Computed values

According to GGA-PBE, MgCd2Zn2S5 [R3m] (pressure: 6 GPa) has a lowest Γ-point phonon frequency excluding acoustic modes (imaginary reported as negative) of 28.71 cm^-1, a direction-averaged optical dielectric constant of 5.554 and a zero-frequency electronic refractive index (directional average) of 2.357.